When MgHg$_{2}$ZnTe$_{2}$S$_{2}$ [Fmm2, orthorhombic] is calculated with r2SCAN, the volume is 28.0 Å³/atom.
When MgZn2F6 [P-31m] (at 4 GPa) is calculated with r2SCAN (remark: without LO-TO splitting), the highest zone-center phonon is 507 cm-1.
When AlAsO4 [I-4] (+1% biaxial strain in the (001) plane) is calculated with HSE06, the calculated smallest direct gap is 6.484 eV, the energy relative to the unstrained cell is 0.150 meV/atom and the mean in-plane stress, positive in tension is 0.339 GPa.
When ZnSe (zinc selenide) is calculated with PBEsol, the mean lattice thermal conductivity at 300 K is 20.15 W/(m K) and the mean lattice thermal conductivity at 300 K with a single isotope of each element is 21.21 W/(m K). Experimentally, it has a thermal conductivity of 18 W/(m K) (cubic, single crystal).
When Sr$_{4}$Ir$_{2}$Pt$_{2}$C$_{3}$N [Fmmm, orthorhombic] is calculated with r2SCAN+SOC, the formation energy is -0.44 eV/atom.
When CdIn2S4 [I-42m] (on the lattice of CdIn2Se4) is calculated with PBEsol (remark: doubtful), the mean electronic relative permittivity is 5.957 and the long-wavelength refractive index (mean over directions) is 2.441. When unstrained CdIn2S4 (Fd-3m) is measured, the electronic permittivity is 6.5 and the refractive index is 2.55.
When Cs3NaAu4 [Pm-3m] is calculated with r2SCAN-L, the volume is 44.6 Å³/atom.
We ran r2SCAN on BaAgGa$_{3}$ [I4mm, tetragonal] (+2.4% (001) biaxial strain) and found that its lattice constant a is 4.646 Å, its lattice constant c is 10.93 Å, its density is 6.400 g/cm³, its mean distance to the nearest neighbour is 2.856 Å, its shortest distance from Ag to its first shell of neighbours is 2.686 Å and its longest distance from Ag to its first shell of neighbours is 2.692 Å.
We ran SevenNet-l3i5 (machine-learned potential) on AgAu2 [C2/m] and found that its lowest optical phonon at the zone centre (negative if imaginary) is 58.82 cm⁻¹.
When Nb4Rh [R-3m] is calculated with HSE06, the calculated band gap is 0.00 eV.
We ran r2SCAN on Mg$_{2}$VAs$_{3}$ [Cmc2$_{1}$, orthorhombic] and found that its density is 3.587 g/cm³, its mean distance to the nearest neighbour is 2.425 Å, its lattice constant a is 12.34 Å, its lattice constant b is 7.241 Å, its lattice constant c is 6.722 Å and its mean distance from V to its 4 nearest neighbours is 2.347 Å.
We ran HSE06 on VZnGa$_{2}$ [P4/mmm, tetragonal] and found that its density of states within about 0.2 eV of the Fermi level is 0.318 states/eV per atom, its spin polarisation near the Fermi level is 20.95 %, its shear modulus (Hill average) is 62.19 GPa, its Young's modulus (Hill average) is 153.7 GPa, its elastic constant C11 is 173.2 GPa and its elastic constant C12 is 49.19 GPa.
When Rb2MnCl5Br [I4mm] is calculated with MACE-MPA-0 (machine-learned potential), the volume is 29.5 Å³/atom.
When MgCd$_{7}$SSe$_{7}$ [P3m1, trigonal] is calculated with r2SCAN+rVV10, the electron effective mass is 0.12 m_e.
We ran PBEsol on ScHf$_{3}$Zr [Cm, monoclinic] and found that its density of states within about 0.4 eV of the Fermi level is 1.387 states/eV per atom, its shear modulus (Hill average) is 41.14 GPa, its Young's modulus (Hill average) is 107.6 GPa, its highest zone-centre vibration of the computed cell is 201.2 cm⁻¹, its energy of mixing from ScZr4 and ScHf4 in the I4/m structure is -0.172 meV/atom and its Poisson's ratio (Hill average) is 0.308.
When CoSnO3 [R-3] is calculated with HSE06, the largest spin moment on one atom is 2.698 μB.
We ran HSE06 on In$_{4}$BiSb$_{2}$Se [I$\bar{4}$2m, tetragonal] (+2% (100) biaxial strain) and found that its volume is 36.4 Å³/atom.
When Cd3MgS3Se [R3m] is calculated with PBEsol, the lowest optical phonon at the zone centre (negative if imaginary) is 48.73 cm⁻¹, the mean electronic relative permittivity is 5.917, the mean lattice thermal conductivity at 300 K is 6.799 W/(m K), the lattice thermal conductivity across the c axis at 300 K is 6.456 W/(m K), the lattice thermal conductivity along the c axis at 300 K is 7.485 W/(m K) and the mean lattice thermal conductivity at 300 K with a single isotope of each element is 6.964 W/(m K).
We ran PBEsol on LaCu$_{2}$GaGe [I4mm, tetragonal] and found that its calculated band gap is 0.00 eV.
We ran PBEsol0 on GeSi$_{7}$ [P$\bar{4}$m2, tetragonal] (+3% (001) biaxial strain) and found that its calculated band gap is 1.22 eV.
When Al$_{3}$P$_{2}$As [P3m1, trigonal] (under an applied pressure of 1 GPa) is calculated with PBEsol, the volume is 21.0 Å³/atom.
When Cs$_{2}$SiH$_{6}$ [Fm$\bar{3}$m, cubic] is calculated with PBEsol, the elastic constant C44 is 9.93 GPa, the Poisson's ratio (Hill average) is 0.283, the longitudinal speed of sound in a polycrystal is 3.015 km/s, the transverse speed of sound in a polycrystal is 1.657 km/s and the elastic Debye temperature is 217.9 K.
When A15 V$_{3}$Al is calculated with rSCAN, the magnetic moment is 0.47 μB/atom.
We ran r2SCAN+D3(BJ)-ATM on Na2TiTeO6 [R3] and found that its volume is 12.2 Å³/atom.
We ran PBEsol+D3 on Ba2Zn2SiAl [P-6m2] and found that its density of states within about 0.2 eV of the Fermi level is 0.599 states/eV per atom.
When HfVTi$_{2}$N$_{4}$ [Cmmm, orthorhombic] is calculated with rSCAN, the density of states within about 0.2 eV of the Fermi level is 0.449 states/eV per atom.
When InZr$_{2}$Ti [P4/mmm, tetragonal] is calculated with WC, the formation energy is -0.18 eV/atom.
When WPd$_{6}$Zn [P4/mmm, tetragonal] is calculated with HSE06, the density of states within about 0.2 eV of the Fermi level is 0.230 states/eV per atom.
We ran rSCAN on SrCaLa$_{4}$In$_{2}$N$_{2}$ [I4/mmm, tetragonal] (remark: doubtful: it includes the strain energy of another functional's geometry) and found that its formation energy is -0.99 eV/atom.
We ran r2SCAN on TiPtZn [P4/nmm, tetragonal] and found that its formation energy is -0.59 eV/atom.
When Y$_{4}$S$_{2}$TeSeH$_{4}$ [C2/m, monoclinic] is calculated with MN15-L, the calculated band gap is 2.37 eV.
When Cs$_{2}$KAg$_{3}$C$_{6}$ [C2/m, monoclinic] is calculated with HSE06, the calculated band gap is 3.46 eV.